DFT results

DFT-PBEsol gives the band of the C-H stretch of CH bonded to two C and three Mo (mixed with the C-H stretch of CH bonded to two C, Mo and Pt; the higher in wavenumber of 2 such; one mode per cell) at the reacting site after the step Pt(MeCp)Me3 → Pt(MeCp)Me2* + Me* on pristine Mo(110) (1.1 nm² cell) (remark: other bonds also changed, which the equation doesn't show; the product may have lower forms) a mean length of the stretching bonds of 1.108 Å.
rev-vdW-DF2//r2SCAN+rVV10 gives the removal of one surface atom as LaF3(g) on fluorinated h-La2O3(0001) with F, rearranged, at 6.7 adsorbed HF per nm² (1.20 nm² cell) (remark: not checked against measurements; a rebuilt layer, which a real surface needn't reach; an upper bound) a removal energy (at the easiest site found, with any ligands taken from the surface) of 4.80 eV.